DFT results

At the r²SCAN level, monoclinic Al3NiCa (P2_1/m) shows a width of hyperbolic range of 0.00 eV and a mean interband ε2 from 800 to 2500 nm of 37.